{"formula": "the reaction SiHI2* → SiHI* + I* on Mo(111)", "xc": "harmonic transition-state theory on r²SCAN+rVV10//rev-vdW-DF2", "remark": "the same calculation in rev-vdW-DF2 missed its lab check on barriers; the saddle is mainly another motion than the bond's breaking; a reactant or product has no intact minimum; further bonds break past the saddle", "200 °C forward rate constant, log10(k/s⁻¹)": 12.0, "300 °C forward rate constant, log10(k/s⁻¹)": 12.1, "400 °C forward rate constant, log10(k/s⁻¹)": 12.2}